First-principles data

r2SCAN+rVV10 gives SiMe2Cl2 adsorbed on Ru(0001), with a quarter layer of O in hcp hollows (2×2) (coverage 0.99 per nm², intact) (remark: at best metastable, as a reacted form is lower in r2SCAN+rVV10) a shortest bond from adsorbate Cl to surface Ru of 2.56 Å and a largest change in Si-Cl bond length on adsorption of 0.073 Å.